Calculated properties

GePtTe in #29 by r2SCAN+D4 -> theoretical density 10.59 g/cc, decomposition energy ΔE_d (compound minus competing phases) 11 meV atom⁻¹